DFT results

Within r²SCAN, Co3RuBe4 in Fmm2 (remark: the magnetic order is undecided) is found to have a magnetic moment of 0.5 Bohr magnetons per atom.
Within r²SCAN, C15 CuBe2 is found to have a magnetic moment of 0.0 Bohr magnetons per atom.
Within r2SCAN+U, TlCuF6 in R-3 is found to have a magnetic moment of 0.0 Bohr magnetons per atom.
Na9RhSi6O18 in Pc was studied in r2SCAN+rVV10, where its magnetic moment equals 0.0 Bohr magnetons per atom.
chalcopyrite BeSiN2 was studied in HSE06, where its magnetic moment equals 0.0 Bohr magnetons per atom.
K2CdZnP2 in Pmma was studied in r2SCAN+rVV10, where its magnetic moment equals 0.0 Bohr magnetons per atom.
Within r2SCAN+U, LiScMo3O8 in P63mc is found to have a magnetic moment of 0.0 Bohr magnetons per atom.
Zn4Si10O23F2 in P1 was studied in r²SCAN, where its magnetic moment equals 0.0 Bohr magnetons per atom.